| formula | space group | system | theory | remark | result | lab value |
|---|---|---|---|---|---|---|
| 3C-silicon carbide | #216 | +1% biaxial strain in the (001) plane, other dimensions held | Tersoff (force field) | - | energy relative to the unstrained cell 3.346 meV/atom; mean in-plane stress, positive in tension 5.069 GPa | - |
| silica | #72 | at 8 GPa | HSE06@PBE | - | calculated band gap 6.98 eV | SiO2 (quartz, P3121) at ambient pressure: band gap 9.0 eV (approximate) |
| ordered Ga0.5Al0.5N | #187 | - | r2SCAN | - | hole mass (harmonic mean over directions) 0.478 m_e | - |
| Co2Si2Zr | #139 | -2.25% uniaxial strain along [110] | LDA | without LO-TO splitting | highest zone-center phonon 523 cm⁻¹ | - |
| Ba2LaNbO6 | #12 | -3.6% biaxial strain in the (001) plane, other dimensions held | r2SCAN | - | hole mass (harmonic mean over directions) 2.439 m_e; energy relative to the unstrained cell 39.16 meV/atom; mean in-plane stress, positive in tension -11.62 GPa | - |
| Cd3Ga2O8Sn | #8 | +2% biaxial strain in the (100) plane | PBE | - | longest distance from Cd to its first shell of neighbours 2.687 Å; strain normal to the (100) plane -1.839 % | - |
| ordered In0.5Al0.5As0.75P0.25 | #42 | - | PBEsol+D3(BJ) | - | calculated band gap 0.94 eV | - |
| C2CrHf3N2 | #99 | +1% biaxial strain in the (001) plane | PBE | - | calculated band gap 0.00 eV | - |